First-principles data

PBEsol gives a neutral vacancy on the magnesium sublattice (site 1 of 2) in Mg3ZnO4 (magnesium zinc oxide) [C2/m] (simulation box of 32 atoms) a total spin magnetic moment of the cell of 1.99 μ_B and a highest spin magnetic moment among all atomic sites of 0.195 μ_B.

LDA predicts that the (110) surface of MnFe [P4/mmm] (3.4 Å film) (remark: doubtful) has a vacuum work function of 4.3 eV.

PBEsol gives the ilmenite MgSnO3 (11-20) surface (7.9 Å thick film) an EA of 5.4 eV.

r²SCAN predicts that Cu substituting for Au (5-fold site) in ThAu2Al2 [Cmme] (1 in 12) has a substitution energy E_sub of 1.0 eV.

PET-MAD-S 1.6 (machine-learned potential) gives a neutral vacancy on the silicon sublattice (site 2 of 9) in GeSi9 [Cm] (Si-rich limit, 30-atom supercell) a defect formation energy of 4.1 eV.

LDA gives a neutral Se vacancy (next to 3 Ti) in TiMoSe4 [P-6m2] (24-atom cell) a density of states N(E) averaged over approximately EF ± 0.4 eV of 0.285 states/eV per atom.

PBEsol predicts that the antifluorite Li2S (111) surface (9.9 Å thick film) has a calculated band gap Eg of 3.6 eV.

r²SCAN predicts that the zinc-blende GaN (110) surface [F-43m] (9.7 Å thick film) (remark: doubtful: it includes the strain energy of another functional's geometry) has a surface energy σ of 2.0 J/m^2.